V_O + H near the interface of a-HfO2 on a-In2O3, 2.0 Å into the amorphous HfO2 from interface 1
functional: DFT-r2SCAN
remark: one site in one model; a lower structure may be missing; the passivant doesn't stay bonded at the defect; binding against interstitial H probably comes from the glass's unlike sites, not an attraction; not checked against measurements
binding energy versus interstitial H 5.4 Å into amorphous HfO2, positive if bound, E_F at the center of the a-In2O3 band gap: 0.70 eV